DFT results

compound	space group	theory	calculated band gap [eV]
Rh<sub>5</sub>SiZn<sub>4</sub>	P4/mmm, no. 123	rev-vdW-DF2	0.00